Calculated properties

transition-state theory on optB88-vdW//r2SCAN+rVV10 run on bare W(110) slab, reaction MoOF4 → MoF4* + O* at a full inhibitor layer of acetylacetone (enol) (bound by Hacac → C5H7O2* + ½ H2; 2.7 per nm²), at a gas pressure of 10 Pa, in a 1.48 nm² simulation cell (remark: not checked against measurements; from a constrained structure, not a true saddle; the adsorbed precursor is ionized, so this holds only at about one per cell; the product can fall back, so it assumes a further step that takes 1 s; with estimated vibrations) finished: log10(net TOF / s⁻¹) at 250 °C, without competing reactions = -8.2, log10(net TOF / s⁻¹) at 400 °C, without competing reactions = -7.8, log10(net TOF / s⁻¹) at 550 °C, without competing reactions = -8.8
transition-state theory on r2SCAN+rVV10 run on bare Cu(111) slab, reaction [C2H3O2]* + Ru(dmbd)(CO)3 → [C2H3O2]Ru(dmbd)(CO)2* + CO (Ru(dmbd)(CO)3 = tricarbonyl(2,3-dimethylbutadiene)ruthenium) at a full inhibitor layer of acetic acid (bound by AcOH → C2H3O2* + ½ H2; 6.7 per nm²), at a gas pressure of 10 Pa, in a 1.48 nm² simulation cell (remark: not checked against measurements; an unconfirmed saddle; with estimated vibrations) finished: log10(net TOF / s⁻¹) at 150 °C, without competing reactions = -23.2, log10(net TOF / s⁻¹) at 250 °C, without competing reactions = -19.5, log10(net TOF / s⁻¹) at 350 °C, without competing reactions = -16.9
transition-state theory on optB88-vdW//r2SCAN+rVV10 run on amorphous Al2O3 with 7.2 OH per nm², reaction [C2H3O2]* + Mo(C6H6)2 → [C2H3O2]Mo(C6H6)* + C6H6 at a full inhibitor layer of acetic acid (bound by AcOH + OH* → C2H3O2* + H2O; 5.4 per nm²), less one molecule per cell,, 1.11 nm² cell, gas at 10 Pa (remark: not checked against measurements; a lower path may exist; a structure isn't fully relaxed; from a constrained structure, not a true saddle; one patch of a glass that a learned potential made; the constraint may raise the top; the reference layer relaxed to a lower form; the slab has a lower form; the true top may be higher; with estimated vibrations) finished: log10(net TOF / s⁻¹) at 150 °C, without competing reactions = -17.7, log10(net TOF / s⁻¹) at 250 °C, without competing reactions = -14.5, log10(net TOF / s⁻¹) at 350 °C, without competing reactions = -12.3
transition-state theory on optB88-vdW//r2SCAN+rVV10 run on clean (100) surface of TiN, reaction MoO2Cl2 → MoO2Cl* + Cl* at a full inhibitor layer of ethanethiol (bound by EtSH → C2H5S* + ½ H2; 5.0 per nm²), less one molecule per cell,, at a gas pressure of 10 Pa, in a 1.78 nm² simulation cell (remark: not checked against measurements; from a constrained structure, not a true saddle; its electronic state is in doubt; other bonds change too; the inhibitors move aside, over an unknown barrier; the product can fall back, so it assumes a further step that takes 1 s; with estimated vibrations) finished: log10(net TOF / s⁻¹) at 250 °C, without competing reactions = -0.2, log10(net TOF / s⁻¹) at 400 °C, without competing reactions = 0.1, log10(net TOF / s⁻¹) at 550 °C, without competing reactions = 0.3
transition-state theory on HSE06-D3(BJ)//r2SCAN+rVV10 run on amorphous SiO2 with 4.1 OH per nm², reaction O-H* + Ru(EtCp)2 → O-Ru(EtCp)* + EtCpH (Ru(EtCp)2 = bis(ethylcyclopentadienyl)ruthenium) at a full inhibitor layer of pivalic acid (bound by tBuCOOH + OH* → C5H9O2* + H2O; 2.8 per nm²), less one molecule per cell,, 1.45 nm² cell, gas at 10 Pa (remark: not checked against measurements; an unconfirmed saddle; one patch of a glass that a learned potential made; the separated products may be too high; the slab has a lower form; with estimated vibrations) finished: log10(net TOF / s⁻¹) at 150 °C, without competing reactions = -21.5, log10(net TOF / s⁻¹) at 250 °C, without competing reactions = -17.2, log10(net TOF / s⁻¹) at 350 °C, without competing reactions = -14.5
transition-state theory on r2SCAN+rVV10 run on hydroxylated monoclinic ZrO2(-111) facet bearing 4.5 bridging OH groups per square nanometer, reaction O-H* + Hf(NMe2)4 → O-Hf(NMe2)3* + HNMe2 (Hf(NMe2)4 = tetrakis(dimethylamido)hafnium) at a full inhibitor layer of ethanol (bound by EtOH + OH* → C2H5O* + H2O; 4.5 per nm²), less one molecule per cell,, at a gas pressure of 10 Pa, in a 1.33 nm² simulation cell (remark: not checked against measurements; with estimated vibrations) finished: log10(net TOF / s⁻¹) at 150 °C, without competing reactions = 4.1, log10(net TOF / s⁻¹) at 250 °C, without competing reactions = 3.9, log10(net TOF / s⁻¹) at 350 °C, without competing reactions = 2.7
transition-state theory on r2SCAN+rVV10 run on bare Ru(0001) slab, reaction Ru(tmm)(CO)3 → Ru(tmm)(CO)2* + CO* (Ru(tmm)(CO)3 = tricarbonyl(trimethylenemethane)ruthenium) at a full inhibitor layer of 2,2,6,6-tetramethyl-3,5-heptanedione (enol) (bound by Hthd → C11H19O2* + ½ H2; 1.9 per nm²), less one molecule per cell,, at a gas pressure of 10 Pa, in a 1.57 nm² simulation cell (remark: not checked against measurements; the inhibitors move aside, over an unknown barrier; with estimated vibrations) finished: log10(net TOF / s⁻¹) at 150 °C, without competing reactions = 4.2, log10(net TOF / s⁻¹) at 250 °C, without competing reactions = 4.2, log10(net TOF / s⁻¹) at 350 °C, without competing reactions = 4.1
transition-state theory on r2SCAN+rVV10 run on amorphous HfO2 with 6.7 OH per nm², reaction HfCl4 → HfCl3* + Cl* at a full inhibitor layer of 2,2,6,6-tetramethyl-3,5-heptanedione (enol) (bound by Hthd + OH* → C11H19O2* + H2O; 1.7 per nm²), 1.19 nm² cell, gas at 10 Pa (remark: not checked against measurements; from a constrained structure, not a true saddle; in the adsorbed product the ligand only bridges to the surface; one patch of a glass that a learned potential made; the product can fall back, so it assumes a further step that takes 1 s; the top may be a constrained point on the way into the layer; with estimated vibrations) finished: log10(net TOF / s⁻¹) at 150 °C, without competing reactions = -11.6, log10(net TOF / s⁻¹) at 250 °C, without competing reactions = -9.6, log10(net TOF / s⁻¹) at 350 °C, without competing reactions = -8.9
transition-state theory on optB88-vdW//r2SCAN+rVV10 run on amorphous Si3N4 with 4.3 NH2 and 4.3 NH per nm², reaction N-[C4H8O]* + Mo(NtBu)2(NMe2)2 → N-Mo(NtBu)2(NMe2)* + [C4H8O]NMe2* (Mo(NtBu)2(NMe2)2 = bis(tert-butylimido)bis(dimethylamido)molybdenum) at a full inhibitor layer of butanal (bound by butanal → C4H8O*; 0.9 per nm²), 1.16 nm² cell, gas at 10 Pa (remark: not checked against measurements; crowded by its periodic images; from a constrained structure, not a true saddle; its edge-sharing tetrahedra may be unusually reactive; one patch of a glass that a learned potential made; the final products' energy is unknown; the slab has a lower form; with estimated vibrations) finished: log10(net TOF / s⁻¹) at 150 °C, without competing reactions = -51.0, log10(net TOF / s⁻¹) at 250 °C, without competing reactions = -40.2, log10(net TOF / s⁻¹) at 350 °C, without competing reactions = -34.5
transition-state theory on HSE06-D3(BJ)//r2SCAN+rVV10 run on Si(100) (2×1) reconstructed surface with every dimer atom capped by one H, reaction RuCpEt(CO)2 → Ru(C5H5)Et(CO)* + CO (RuCpEt(CO)2 = dicarbonyl(cyclopentadienyl)(ethyl)ruthenium), at a gas pressure of 10 Pa, in a 1.18 nm² simulation cell (remark: r2SCAN+rVV10 missed its lab check on sticking probabilities; a lower path may exist; with estimated vibrations) finished: log10(net TOF / s⁻¹) at 150 °C, without competing reactions = -22.3, log10(net TOF / s⁻¹) at 250 °C, without competing reactions = -18.1, log10(net TOF / s⁻¹) at 350 °C, without competing reactions = -15.2, log10(net TOF / s⁻¹) at 450 °C, without competing reactions = -13.1
transition-state theory on r2SCAN+rVV10 run on bare Mo(110) slab, reaction Ru(tmm)(CO)3 → C7H5O3Ru* + H* (by C-H scission; Ru(tmm)(CO)3 = tricarbonyl(trimethylenemethane)ruthenium) at a full inhibitor layer of aniline (bound by aniline → C6H6N* + ½ H2; 2.6 per nm²), at a gas pressure of 10 Pa, in a 1.54 nm² simulation cell (remark: not checked against measurements; assumes that the H is carried off; the inhibitors move aside, over an unknown barrier; with estimated vibrations) finished: log10(net TOF / s⁻¹) at 150 °C, without competing reactions = -25.3, log10(net TOF / s⁻¹) at 250 °C, without competing reactions = -21.1, log10(net TOF / s⁻¹) at 350 °C, without competing reactions = -18.2